First-principles data

## NaPaOS2 (space group Cmcm)
HSE06 results
calculated minimum vertical gap between the valence and conduction bands: 1.94 eV
calculated band gap with SOC: 1.89 eV
calculated lowest direct energy gap with spin–orbit effects: 1.89 eV

## NaMg(SO4)F·2H2O (space group P21/m)
r²SCAN results
second-order elastic constant C46: -10.2 GPa

## CoZnSn (space group Pnma)
r²SCAN results
Co 3d partial density of states at the Fermi level per eV per Co atom: 1.08
Zn 3d partial density of states at the Fermi level per eV per Zn atom: 0.014
Sn 5s partial density of states at the Fermi level per eV per Sn atom: 0.039
Sn 5p partial density of states at the Fermi level per eV per Sn atom: 0.34

## La8As3P4 (space group C2/m)
r²SCAN+rVV10 results
E_form: -1.69 eV atom⁻¹

## Sc2Ni17C3 (space group R-3m)
r²SCAN results
mean atomic volume: 11.1 Å^3/atom

## Ta2RuTe4 (space group P-1)
r²SCAN+rVV10 results
second-order elastic constant C45: 3.7 GPa
second-order elastic constant C46: 2.0 GPa
second-order elastic constant C56: 0.1 GPa

## ScMgPdPt (space group P4mm)
r²SCAN results
CIELAB lightness L*: 79
a* value: 3
b*: 5
chroma in the CIE L*a*b* colour space: 6

## RbCuAuSe2 (space group Cmme)
HSE06 results
calculated bandgap energy: 0.00 eV

## Ba2Ag2In (space group C2/m)
r²SCAN results
volume-normalized absorption cross section of a small nanosphere in water (400–700 nm): 29 μm²/μm³
volume-normalized absorption cross section of a small nanosphere in water (700–1350 nm): 6.3 μm²/μm³

## Rh2AuZn9 (space group P4/mmm)
r²SCAN results
volume-normalized absorption cross section of a small nanosphere in water (400–700 nm): 21 μm²/μm³
volume-normalized absorption cross section of a small nanosphere in water (700–1350 nm): 2.8 μm²/μm³

## KYFeCl6 (space group C2)
HSE06 results
calculated bandgap energy: 3.75 eV

## HfTaAs (space group Pnma)
r²SCAN results
E_form: -0.80 eV atom⁻¹

## Sr2Ti2As2OF2 (space group I4/mmm)
HSE06 results
calculated bandgap energy: 0.52 eV

## NaSc3(H2PO3)6(HPO3)2 (space group P-1)
r²SCAN shifted to the HSE06 gap results
refractive index at 589 nm for light polarized at 7° to a: 1.57
refractive index n for 589 nm light polarised almost normal to the a–b plane: 1.60
refractive index n at 9° from [010] (λ = 589 nm): 1.62

## Li4SrYb2P4 (space group Immm)
r²SCAN results
unscreened plasma frequency: 1.24 eV
√⟨v_F²⟩: 1.45 ×10⁵ m/s
electrical resistivity times electron MFP: 92.6 ×10⁻¹⁶ Ω m²
min. plasma freq.: 0.18 eV
maximum plasma energy ħω_p: 1.86 eV
product of bulk resistivity and mean free path (ρ0λ) along the optimal axis: 51.3 ×10⁻¹⁶ Ω m²

## PbB2S4 (space group P21/c)
r²SCAN results
nearest-neighbour B–S distance: 1.90 Å
nearest-neighbour Pb–S distance: 2.84 Å